Simulation summary

## Mo substituting for Ti at the (011) twin boundary in C54 TiSi2, 0.88 solute atoms per nm², with a the shortest axis and c the longest
r²SCAN results
remark: not checked against measurements; the solute's site lies off the boundary plane
segregation energy relative to the equivalent site in bulk TiSi$_{2}$ (negative if bound), most stable site: 0.06 eV